- Fe3Co2Pd (Cmmm), (100) surface, 8.0 Å film: MACE-MPA-0 (machine-learned potential) surface energy σ 1.89 J/m2
- lithium gold oxide (LiAuO) (I4/mmm, no. 139), (100) surface plane, 9.2-Å-thick slab: rev-vdW-DF2 work function 6.19 eV
- scandium aluminum gallium nitride (Sc3Al2GaN6) (R3, no. 146), neutral N-site vacancy (V_{N}) (site 2 of 4), simulation box of 24 atoms: GGA-PBE total magnetic moment per cell 0.995 Bohr magnetons, largest on-site spin moment 0.081 Bohr magnetons
- W2MoN3 (Pmn21): PET-MAD-S 1.6 (machine-learned potential) polycrystalline shear modulus in the Voigt-Reuss-Hill approximation 121.8 GPa, Hill-averaged Young's modulus 324.4 GPa
- W2NbTaS5O3 (Cm, no. 8): GGA-PBEsol ΔH_f -1.21 eV atom⁻¹
- B1 niobium carbide: DFT-LDA density of states N(E) averaged over approximately E_F ± 0.4 eV 0.387 states/eV per atom
- β-LiAsSe2, (010) surface plane, 8.1-Å-thick slab: GGA-PBEsol ionization potential 5.32 eV
- HfZrTi2N4 (Cmmm): LAK density of states N(E) averaged over approximately E_F ± 0.4 eV 0.417 states/eV per atom